First-principles data

SO2 [P212121], at 8 GPa | HSE06+D3(BJ) | theoretical minimum direct band gap 3.856 eV
cubic copper(I) nitride [Pm-3m, No. 221], +2.25% biaxial strain in the (001) plane, other dimensions held | WC | theoretical minimum direct band gap 0.795 eV; vs experiment: Cu3N (Pm-3m): smallest direct gap 2.15 eV (film, direct, activated reactive evaporation)